DFT results

Within HSE, a neutral Sb-on-Y antisite (next to 1 Ge, 2 Sb and 3 Se) in Y6Ge2SbSe3 (space group P-1) (36-atom cell) is found to have a density of states within about 0.4 eV of the Fermi energy of 0.184 states/eV per atom.